First-principles data

According to PBE+D4, Ga2PAs (P-4m2) (on the lattice of Al2PAs) has an elastic tensor component C$_{33}$ of 119.0 GPa, an elastic tensor component C$_{44}$ of 60.70 GPa, a ν$_{VRH}$ of 0.240, a longitudinal wave velocity of the polycrystalline aggregate of 5.413 km/s, a shear sound speed (polycrystalline) of 3.167 km/s and a Debye temperature from elastic wave velocities of 376.3 K.
According to MACE-MPA-0 (machine-learned potential), tetragonal Sr2RuSnO6 (#123) (remark: not the ground state) has a min. optical phonon freq. at Γ (imag. as negative) of 45.30 cm-1.
According to r2SCAN meta-GGA, LaSnScTiO$_{6}$ (F$\bar{4}$3m) has a cell volume per atom of 12.7 A^3/atom.
According to PET-OMat-S (machine-learned potential), Mn2NiAgAl4 (Pmmm) has a bulk modulus of 127 GPa.
At the rev-vdW-DF2 level, the rhenium molybdenum selenide ReMo$_{3}$Se$_{8}$ (Imm2) shows a DOS near E$_{F}$ (about ±0.4 eV) of 0.239 states/eV per atom.
At the DFT-LDA level, PbSnSTe (R3m) (-1% biaxial strain in the (0001) plane) shows an elastic strain energy of 1.496 meV atom⁻¹ and an average in-plane stress (tensile positive) of -0.885 GPa.
At the PET-MAD-S 1.6 (machine-learned potential) level, Cu$_{2}$ZnSnS$_{3}$Se (P1) (+3.6% uniaxial strain along [010], other dimensions held) shows an elastic strain energy of 7.306 meV atom⁻¹ and a uniaxial tensile stress (negative in compression) of 3.104 GPa.
At the HSE06@PBE level, the lithium niobium bismuth oxide Li$_{2}$NbBiO$_{6}$ (R3) (-0.5% biaxial strain in the (0001) plane) shows a computed minimum direct energy gap of 3.047 eV.
According to SCAN, the magnesium cadmium zinc oxide Mg$_{2}$CdZnO$_{4}$ (P3m1) (P3m1 order with 10% unlike pairs) (remark: doubtful: it includes the strain energy of another functional's geometry) has a formation enthalpy of -2.15 eV per atom.
According to DFT-LDA, Ge$_{2}$SbSe$_{2}$I$_{3}$ (Cmcm) (remark: doubtful: it includes the strain energy of another functional's geometry) has a formation enthalpy of -0.40 eV per atom.
According to revPBE, an ultrathin sheet of In3TeSeS has a VBM depth below vacuum of 5.69 eV.
At the HSE06@PBE level, ordered Sn$_{0.5}$Si$_{0.5}$O$_{2}$ (C2) (-2% uniaxial strain along [100]) shows a computed minimum direct energy gap of 4.663 eV.
According to r²SCAN+rVV10, PbSi2C2Sn (Imm2) (remark: doubtful: it includes the strain energy of another functional's geometry) has a formation enthalpy of 0.28 eV per atom.
According to PW91, Hf2SnSiO8 (Cmm2) (+1.5% biaxial strain in the (010) plane) has a conduction-band effective mass of 0.43 mₑ.
According to DFT (PBEsol), Zr6VTe2 (P-62m) has a formation enthalpy of -0.50 eV per atom.
At the vdW-DF-C09 level, α-TiNBr (Pmmn) (-1.5% uniaxial strain along [001]) (remark: without LO-TO splitting) shows a highest-frequency Γ mode without LO–TO splitting of 654 cm-1.